Simulation summary

formula, symmetry, method, result
As2O3, Cmc21, r2SCAN+rVV10, self-trapping energy EST of a hole 0.24 eV; hole polaron level above the VBM 1.29 eV
O9 P2 Si2, R3̄m, DFT-r2SCAN, self-trapping energy EST of a hole 1.61 eV; hole polaron level above the VBM 3.61 eV
cubic double perovskite Ba₂YTaO₆, -, DFT-r2SCAN, self-trapping energy EST of a hole 0.47 eV; hole polaron level above the VBM 1.83 eV
Cs2(HF2)I, P4/mbm, r2SCAN+rVV10, self-trapping energy EST of a hole 0.70 eV; hole polaron level above the VBM 2.17 eV; activation energy for hole hopping 0.23 eV